First-principles data

With PBEsol, we obtain for intermetallic RhCu2Al2 in No. 160 (on the lattice of NiCu2Al2) an average distance from each atom to its closest neighbor of 2.507 Å and an average Rh-site bond length (12 nearest neighbors) of 2.619 Å. With PBE, we obtain for In3Cu5O4 in Cm (remark: doubtful) an electronic density of states near the Fermi level (within about 0.4 eV) of 0.205 states/eV per atom. With PBE, we obtain for Nb3WSi2 in C2 a formation enthalpy of -0.47 eV atom⁻¹. Calculations on sodium lithium tantalum oxide (NaLiTa2O6) in No. 225 (at 2.5 GPa) with PBEsol yield a lowest optical phonon frequency at Γ (imaginary shown as negative) of -200.4 cm^-1. Calculations on beta-cristobalite silica in No. 122 (+0.5% biaxial strain in the (001) plane) with PBE yield a lowest optical phonon frequency at Γ (imaginary shown as negative) of 117.0 cm^-1, an average ε∞ of 2.190, a n_avg (long-wavelength limit, mean over directions) of 1.480 and an extraordinary minus ordinary refractive index of 0.001. Experimentally, unstrained SiO2 (quartz, P3121) has a refractive index of 1.553 (at 589.3 nm, 293 K) and a size of the birefringence of 0.00906 (single crystal, at 632.8 nm). Experimentally, unstrained SiO2 (α-quartz, P3121) has an electronic permittivity of 2.4. Calculations on LuCuF2Cl2 in No. 99 with PBE+D3(BJ) yield a formation enthalpy of -2.25 eV atom⁻¹. Calculations on Gd5Ru3Al2 in I213 with PBE+U yield a net magnetic moment μ of 3.60 μ_B/atom. With PBEsol, we obtain for Mn3FePd3Ni in Imm2 (-1.5% uniaxial strain along [100]) (remark: not the ground state) an average volume per atom of 13.4 Å³/atom. With PBEsol, we obtain for Ca2TiSnO6 in Amm2 an average volume per atom of 12.5 Å³/atom. With LAK, we obtain for lanthanum platinum oxide (La2PtO4) in No. 139 (at 2 GPa) (remark: doubtful) an electronic density of states near the Fermi level (within about 0.2 eV) of 0.166 states/eV per atom. With PBE, we obtain for tin molybdenum oxide (SnMoO4) in No. 65 (+1% biaxial strain in the (001) plane) an average volume per atom of 12.4 Å³/atom. Calculations on zinc cadmium telluride (ZnCd3Te4) in No. 215 (-2.4% uniaxial strain along [110]) with LDA yield an elastic strain energy of 3.036 meV atom⁻¹ and a σ (uniaxial, tension positive) of -1.197 GPa. Calculations on HfSi2N4 in Cc with GLLB-SC yield a calculated minimum direct band gap of 3.947 eV. Calculations on tungsten molybdenum titanium selenide (WMo2TiSe8) in No. 187 with PBEsol yield an electronic density of states near the Fermi level (within about 0.4 eV) of 0.194 states/eV per atom. With PBE, we obtain for BaPdZnAs2 in C2/m (+2.4% biaxial strain in the (001) plane) an electronic density of states near the Fermi level (within about 0.2 eV) of 0.487 states/eV per atom, an elastic strain energy of 7.961 meV atom⁻¹ and a ⟨σ∥⟩ (tension positive) of 2.401 GPa. With MACE-MPA-0 (machine-learned potential), we obtain for potassium metasilicate in No. 36 a formation enthalpy of -2.45 eV atom⁻¹. In experiments on K2SiO3 (phase not stated), the formation enthalpy is -2.6689 eV/atom (298 K). With PBEsol, we obtain for zirconium hafnium oxide (ZrHfO4) in No. 30 an εs of 24.7. Experiment gives Hf0.5Zr0.5O2 (alloy) a static permittivity of 61 (10 nm film, 1 kHz, zero bias, oxygen-deficient (0.1 s ozone dose), mixed orthorhombic/tetragonal, small-signal capacitance). With MACE-MPA-0 (machine-learned potential), we obtain for WCo3GeSi3 in No. 146 an average volume per atom of 12.2 Å³/atom. With PBEsol, we obtain for HfNbCN in No. 123 (remark: without LO-TO splitting) a top zone-centre optical mode of 593 cm^-1. With PBE, we obtain for intermetallic MnAl2Pb3 in No. 167 a formation enthalpy of 0.39 eV atom⁻¹. Calculations on gallium aluminum arsenide (Ga2AlAs3) in No. 8 with AM05 yield an electron effective mass m* of 0.05 mₑ. With SevenNet-l3i5 (machine-learned potential), we obtain for NiGa2S2Se2 in C2 a bulk elastic modulus of 38 GPa. With PBE+D3(BJ), we obtain for Mo4SSe7 in Cm (+2.4% biaxial strain in the (100) plane, other dimensions held) a calculated minimum direct band gap of 1.133 eV. Calculations on Na2CaNI in No. 123 with PET-OMat-S (machine-learned potential) yield a lowest optical phonon frequency at Γ (imaginary shown as negative) of 62.44 cm^-1.